First-principles data

AlN(0001) with NH3 adsorbed on a quarter of the first-layer Al atoms and NH2 on all the others, Al atom (bonded to O and 2 C, and to N of the surface) of intact adsorbed AlMe2(OiPr), θ = 1.00 nm⁻² | PBEsol ΔSCF on r²SCAN+rVV10 geometries (remark: not checked against measurements; the slab has an unscreened polarization field) | core-level Al 2p3/2 binding-energy shift (relative to Al bonded to O and 2 C in gaseous AlMe2(OiPr)): -2.74 eV